compound	system	method	remark	result
silanol-terminated SiO₂ (α-cristobalite, (101) face) with 4.9 single ≡Si–OH sites per nm²	N atom (in a molecule with no bond to the surface; bonded to 2 C; accepting an H bond from O) of intact adsorbed imidazole, coverage 0.61 per nm²	PBEsol ΔSCF on r2SCAN+rVV10 geometries	its lab check passed, but had no case like this	BE(N 1s) relative to E_vac of the surface prior to adsorption (single-line experimental calibration) 404.67 eV
β-Si₃N₄ (0001) facet functionalized with NH₂ at 6.0/nm² and NH at 6.0/nm²	N atom (in BCl2H5HfN3; bonded to H, B and Hf; donating an H bond to N) of the adsorbed product of the step Hf-N-H* + BCl3 → Hf-N-BCl2* + HCl (earlier: HfCl4 binds at N-H and loses Cl as HCl, then NH3 replaces the grafted group's Cl with NH2, releasing HCl (three times)), coverage 0.67 per nm²	PBEsol ΔSCF on r2SCAN+rVV10 geometries	its lab check passed, but had no case like this; the product may have lower forms	BE(N 1s) relative to E_vac of the surface prior to adsorption (single-line experimental calibration) 400.18 eV; XPS chemical shift of N 1s from the substrate component -0.37 eV
a-HfO₂-coated a-InGaZn₄O₇	added N atom (bonded to 1 N at 1.51 Å, 2 Zn at 1.97 to 1.98 Å and 1 Hf at 2.16 Å; 1.1 Å into the amorphous InGaZn4O7 from the interface) at an O vacancy with 2 N in place of 2 O beside it (charge +2; 0.8 Å into the amorphous InGaZn4O7 from the interface) in a stack	PBEsol ΔSCF on HSE06 geometries	atoms' shifts narrowly missed their lab check; one small model of the interface; includes a wider rearrangement of the stack; atoms move off their sites	N 1s binding energy relative to the valence band maximum of amorphous InGaZn₄O₇, calibrated to one measured peak 396.44 eV
bare (100) face of MgO	N atom (bonded to 2 H and N, and to Mg of the surface; one of 2 alike) of intact adsorbed N2H4, coverage 0.71 per nm²	r2SCAN ΔSCF on r2SCAN+rVV10 geometries	-	BE(N 1s) relative to E_vac of the surface prior to adsorption (single-line experimental calibration) 405.77 eV
TiN(001)/a-HfO₂/TiN(001) (+5.2 O/nm²)	N atom (bonded to 5 Ti at 2.05 to 2.17 Å; 3.5 Å from the defect's centre; in the electrode's outer plane) at Al on Hf's site (3.1 Å into the amorphous HfO2 from the electrode's outer plane) in a stack	LAK ΔSCF on r2SCAN geometries	atoms' shifts narrowly missed their lab check; one small model of the interface; the stack has a lower, rebuilt form; includes a wider rearrangement of the stack	Fermi-level-referenced N 1s binding energy (calibrated with one measured line) 396.30 eV; N 1s XPS chemical shift from the mean line of the electrode interior in the defect-free stack -0.93 eV
a-Al₂O₃ (7.2 F/nm²)	N atom (bonded to 3 Si, and to Al of the surface) of intact adsorbed trisilylamine, coverage 0.90 per nm²	PBEsol ΔSCF on r2SCAN+rVV10 geometries	its lab check passed, but had no case like this; one small patch, and a learned potential made the glass; the surface is metastable, as it has a lower form	BE(N 1s) relative to E_vac of the surface prior to adsorption (single-line experimental calibration) 405.33 eV
bare Rh(111)	N atom (in C6H14NSi; bonded to 2 C and Si) of reacted SiH3(NiPr2) (split into C6H14NSi (on Rh) and 3 × H (on Rh)), coverage 1.01 per nm²	RPBE ΔSCF on r2SCAN+rVV10 geometries	its lab check passed, but had no case like this; other products may be lower	N 1s XPS peak position on a Fermi-referenced binding-energy scale calibrated with one measured line 397.89 eV
hydroxylated (-111) face of monoclinic-phase HfO₂ bearing 2.3 terminal and 2.3 bridging OH groups per square nanometer	N atom (bonded to N and O) of intact adsorbed N2O, coverage 0.76 per nm²	HSE06 ΔSCF on r2SCAN+rVV10 geometries	its lab check passed, but had no case like this; less sure, as electrons probably drifted into a level that the hole pulls down	BE(N 1s) relative to E_vac of the surface prior to adsorption (single-line experimental calibration) 411.42 eV
bare Ru(0001)	N atom (in C4H12N2Ti; bonded to 2 C and Ti) of the adsorbed product of the step Ti(NMe2)3* → Ti(NMe2)2* + NMe2* (earlier: Ti(NMe2)4 dissociates at its bond to NMe2), coverage 0.99 per nm²	r2SCAN ΔSCF on r2SCAN+rVV10 geometries	its lab check passed, but had no case like this; the product may have lower forms; the hole is probably overscreened in this small cell	N 1s XPS peak position on a Fermi-referenced binding-energy scale calibrated with one measured line 397.73 eV
bare (100) face of TiN	surface N atom (bonded to H and 5 Ti; level with the adsorbate-free surface's top heavy atom) beside reacted CF3COOH (split into C2F3O2 (on Ti) and H (on N)), coverage 0.86 per nm²	RPBE ΔSCF on r2SCAN+rVV10 geometries	its lab check passed, but had no case like this; other products may be lower	N 1s XPS peak position on a Fermi-referenced binding-energy scale calibrated with one measured line 397.65 eV; XPS chemical shift of N 1s from the substrate component 0.43 eV
gaseous bis(1-dimethylamino-2-methyl-2-propoxo)nickel (Ni(dmamp)2)	N atom (bonded to 3 C and Ni; one of 2 alike), isolated molecule	r2SCAN ΔSCF on r2SCAN+rVV10 geometries	its lab check passed, but lacked some of these elements	N 1s ionization potential (IP, relative to vacuum, aligned to one experimental line) 405.39 eV; ΔE_B(N 1s) relative to N bound to 3 H in NH₃(g) -0.13 eV; N 1s initial-state shift vs. N bound to 3 H in NH₃(g) 1.95 eV; electronic relaxation part of the nitrogen 1s XPS shift, referenced to N attached to 3 H in NH₃ vapour -2.08 eV
bare (10-10) face of AlN	surface N atom (bonded to 4 Al; 0.8 Å below the surface's top heavy atom; one of 6 alike)	HSE06 ΔSCF on r2SCAN+rVV10 geometries	its lab check passed, but had no case like this	N 1s ionization potential (IP, relative to vacuum, aligned to one experimental line) 401.72 eV; XPS chemical shift of N 1s from the substrate component 0.60 eV
hydroxylated monoclinic ZrO2(-111), with 4.5 bridging OH per nm²	N atom (in C9H17N2Zr; bonded to 2 C and Zr, and to Zr of the surface; one of 2 alike) of the adsorbed product of the step O-H* + ZrCp(NMe2)3 → O-Zr(C5H5)(NMe2)2* + HNMe2, coverage 0.75 per nm²	r2SCAN ΔSCF on r2SCAN+rVV10 geometries	its lab check passed, but had no case like this; the product may have lower forms	BE(N 1s) relative to E_vac of the surface prior to adsorption (single-line experimental calibration) 402.61 eV